Simulation summary

Crystal	Case	Functional	Remark	Factor by which the forward reaction is faster with hydrogen than with deuterium at 125 °C	Factor by which the forward reaction is faster with hydrogen than with deuterium at 400 °C	Hydrogen/deuterium rate ratio of the back reaction at 125 °C	Hydrogen/deuterium rate ratio of the back reaction at 400 °C
Si(110) surface covered with SiO₂	Si dangling bond (backed by three Si, a centre of the Pb family) near the interface, 0.9 Å into the Si from interface 1, total charge 0, reaction: Si• + H2 → Si-H + H	r2SCAN + harmonic transition-state theory	one path at one site in one model; the released atom ends up bonded, not free; only H's modes are counted; no tunnelling; the same calculation in HSE06 missed its lab check	4.2	2.7	3.6	2.1
an N vacancy near the interface of SiO2 on the polar faces of GaN	1.3 Å into the GaN from interface 1, the Ga face, (0001), of GaN against SiO2, total charge +1, reaction: the N vacancy + H2 → 2 H on its cations	r2SCAN + harmonic transition-state theory	one path at one site in one model; only H's modes are counted; no tunnelling; not checked against measurements	2.1	2.0	1.2	1.3
an O vacancy near the interface of amorphous Al2O3 on amorphous In3GaZn2O8	5.2 Å into the amorphous Al2O3 from interface 1, total charge +2, reaction: H in the O vacancy + H on a nearby anion → the vacancy + H2	r2SCAN + harmonic transition-state theory	one path at one site in one model; may include a change elsewhere in the stack; only H's modes are counted; no tunnelling; not checked against measurements	3.4	2.3	1.9	1.9
N dangling bond bonded to three Ga, close to the interface of Si₃N₄ on polar GaN faces	0.8 Å into the GaN from interface 2, the N face, (000-1), of GaN against Si3N4, total charge 0, reaction: N-H → bare N + H on a nearby anion	r2SCAN + harmonic transition-state theory	one path at one site in one model; only H's modes are counted; no tunnelling; not checked against measurements	3.9	2.4	3.7	2.3